{"formula": "Ag5Pd3", "sg": "I4/mmm", "xc": "PBE", "volume per atom [Å³/atom]": 17}
{"formula": "LiCuBr2", "sg": "P-4m2", "case": "+1.5% biaxial strain in the (001) plane, other dimensions held", "xc": "r2SCAN+D3(BJ)", "energy difference ΔE with respect to the unstrained lattice [meV atom⁻¹]": 1.294, "avg. in-plane stress (+ = tension) [GPa]": 0.724}
{"formula": "LaYGeI2", "case": "freestanding sheet, +1.5% biaxial strain in its plane", "xc": "r2SCAN", "average electron effective mass [m0]": 0.33}
{"formula": "Ta3RuC2", "sg": "P63/mmc", "xc": "AM05", "density of states N(E) averaged over approximately E_F ± 0.4 eV [states/eV per atom]": 0.515}
{"formula": "TiNb2N3", "sg": "P4/mmm", "xc": "r2SCAN", "volumetric mass density [g/cm³]": 7.359, "mean NN distance [Å]": 2.156, "unit-cell parameter a [Å]": 3.086, "unit-cell parameter c [Å]": 13.07, "avg. NN distance at the Ti site (6 neighbors) [Å]": 2.169}
{"formula": "sodium lanthanum titanate", "sg": "P4/mmm", "case": "+1% biaxial strain in the (110) plane", "xc": "r2SCAN", "out-of-plane strain normal to (110) [%]": -0.729}
{"formula": "4H-ZnS", "sg": "P63mc", "case": "-1.5% biaxial strain in the (0001) plane", "xc": "PBE+D3(BJ)", "calculated energy gap [eV]": 2.4, "measured": "unstrained ZnS (4H, P63mc): band gap = 3.85 eV"}
{"formula": "LaYSc2O6", "sg": "P4/mmm", "xc": "PW91", "remark": "doubtful: it includes the strain energy of another functional's geometry", "formation energy per atom [eV/atom]": -3.3}
{"formula": "ZrHfSi2", "sg": "Pm", "xc": "MACE-MPA-0 (machine-learned potential)", "shear modulus (VRH average) [GPa]": 103.5, "Hill-averaged Young's modulus [GPa]": 253.3, "Voigt-Reuss-Hill Poisson ratio ν_VRH": 0.224, "longitudinal wave velocity of the polycrystalline aggregate [km/s]": 6.102, "transverse acoustic velocity v_T in polycrystalline form [km/s]": 3.638, "θ_D from the mean sound velocity [K]": 463.5}
{"formula": "AgBiO2", "sg": "R-3m", "case": "+1% biaxial strain in the (0001) plane", "xc": "PBE+D3(BJ)", "calculated smallest direct gap [eV]": 2.019}
{"formula": "PbSr3F8", "sg": "C2/m", "xc": "PW91", "calculated energy gap [eV]": 5.1}
{"formula": "CrNiSe2", "sg": "P-3m1", "case": "-0.8% uniaxial strain along [1-100]", "xc": "HSEsol", "total magnetic moment per atom [μB/atom]": 0.5}
{"formula": "NiVSbO6", "sg": "Cc", "xc": "SevenNet-l3i5 (machine-learned potential)", "remark": "not the ground state", "shear modulus (VRH average) [GPa]": 24.34, "Hill-averaged Young's modulus [GPa]": 61.36, "Voigt-Reuss-Hill Poisson ratio ν_VRH": 0.261, "longitudinal wave velocity of the polycrystalline aggregate [km/s]": 4.282, "transverse acoustic velocity v_T in polycrystalline form [km/s]": 2.437, "θ_D from the mean sound velocity [K]": 328.9}
{"formula": "In4Ga3P2As5", "sg": "R3m", "xc": "PBE", "formation energy per atom [eV/atom]": -0.2}
{"formula": "monoclinic ZrO2", "sg": "P21/c", "case": "+3% biaxial strain in the (001) plane", "xc": "PET-OMAD-S (machine-learned potential)", "energy difference ΔE with respect to the unstrained lattice [meV atom⁻¹]": 23.69, "avg. in-plane stress (+ = tension) [GPa]": 10.59}
{"formula": "h-BN", "sg": "P63/mmc", "case": "-0.75% uniaxial strain along [0001]", "xc": "rev-vdW-DF2", "average electron effective mass [m0]": 0.51}
{"formula": "HfZrTiS6", "case": "freestanding sheet", "xc": "PBE", "calculated smallest direct gap [eV]": 1.117}
{"formula": "Sr3MgPtO6", "sg": "R-3c", "case": "-2.4% uniaxial strain along [1-100]", "xc": "PBE", "unit-cell parameter a [Å]": 9.576, "unit-cell parameter c [Å]": 11.28, "volumetric mass density [g/cm³]": 6.329, "mean NN distance [Å]": 2.176, "shortest center-to-vertex distance in the Sr coordination polyhedron [Å]": 2.457, "longest Sr–X distance (X = first-shell neighbor) [Å]": 2.760, "measured": "unstrained Sr3MgPtO6 (K4CdCl6 type, R-3c): a = 9.648, c = 11.117 Å (powder, X-ray Rietveld refinement)"}
{"formula": "lead zirconate titanate 50/50", "sg": "P4/mmm", "case": "at 10 GPa", "xc": "PBE", "unit-cell parameter a [Å]": 5.648, "unit-cell parameter c [Å]": 4.031, "volumetric mass density [g/cm³]": 8.388, "mean NN distance [Å]": 2.135, "shortest center-to-vertex distance in the Ti coordination polyhedron [Å]": 1.931, "longest Ti–X distance (X = first-shell neighbor) [Å]": 2.016}
{"formula": "K2PtC2", "sg": "P-3m1", "case": "+2% biaxial strain in the (0001) plane", "xc": "PBE", "energy difference ΔE with respect to the unstrained lattice [meV atom⁻¹]": 1.591, "avg. in-plane stress (+ = tension) [GPa]": 0.994}
{"formula": "Hf3GeO8", "sg": "Cmmm", "xc": "PBEsol", "remark": "without LO-TO splitting", "highest phonon wavenumber at q = 0 (without LO–TO splitting) [cm^-1]": 795}
{"formula": "PtNiAl2", "sg": "P4/mmm", "xc": "PBEsol", "density of states N(E) averaged over approximately E_F ± 0.2 eV [states/eV per atom]": 0.381, "average v_F [10⁵ m/s]": 7.586}
{"formula": "ZrSn4S10", "sg": "P-3m1", "case": "-1.6% biaxial strain in the (0001) plane", "xc": "vdW-DF", "volume per atom [Å³/atom]": 25}
{"formula": "niobium(IV) carbide", "sg": "P-6m2", "xc": "PBEsol", "density of states N(E) averaged over approximately E_F ± 0.2 eV [states/eV per atom]": 0.806, "average v_F [10⁵ m/s]": 3.708, "shear modulus (VRH average) [GPa]": 105.3, "Hill-averaged Young's modulus [GPa]": 281.6, "C11 [GPa]": 477.2, "C12 [GPa]": 178.7, "measured": "NbC (Fm-3m): Young's modulus = 580 GPa; NbC (cubic, Fm-3m): shear modulus = 200 GPa (293 K)"}